According to DFT-PBEsol, aluminum in place of ruthenium at an asymmetric 52.2° Σ75 (3 -4 0)/(2 -11 10) grain boundary in RuAl with the CsCl structure (lowest arrangement found, 5.99 antisite atoms per nm²) (remark: not checked against measurements; a lower structure may exist; may depend on the cell's size) has a segregation energy from a substitutional site in bulk RuAl (negative if bound) (mean per antisite atom) of -0.72 eV. At the DFT-PBEsol level, Cl substituting for Al at the metastable form of the coincidence interface of RuAl(110) with O-terminated α-quartz SiO2(0001) (one solute atom per 1.26 nm², matched at 10:6 surface cells, rotated by 0°, SiO2 strained by 1.1% and -1%) (remark: not checked against measurements; an idealized interface, with no sites tried inside the SiO2; the partner has distorted; the clean interface may be only metastable; the interface was relaxed in a higher electronic state; the solute relaxes over 1 Å off that site) shows a segregation energy from a substitutional site in bulk RuAl (negative if bound) (most stable site) of -3.66 eV.